Calculated properties

Calculations on O at the Σ5(001) twist GB in fcc Ir (substitutional (Ir replaced), solute loading 1.35 atoms per nm²) with DFT-r2SCAN yield a shortest O-Ir distance of 1.98 Å, a Bader charge of the O solute of -0.87 e and an expansion normal to the boundary, relative to the clean one of -0.03 Å.